At the PBEsol level, rhombohedral Al2Ag4Mg (#166) shows an elastic stiffness constant C33 of 65.70 GPa, an elastic stiffness constant C44 of 19.40 GPa, a Hill-averaged Poisson ratio of 0.341, a polycrystalline longitudinal sound velocity of 3.987 km/s, an isotropic aggregate V_S of 1.958 km/s and a Debye temperature from elastic constants of 253.2 K.
At the PBEsol level, WPt4 (I4/m) shows an elastic stiffness constant C33 of 442.1 GPa, an elastic stiffness constant C44 of 163.0 GPa, a Hill-averaged Poisson ratio of 0.320, a polycrystalline longitudinal sound velocity of 4.723 km/s, an isotropic aggregate V_S of 2.429 km/s and a Debye temperature from elastic constants of 328.3 K.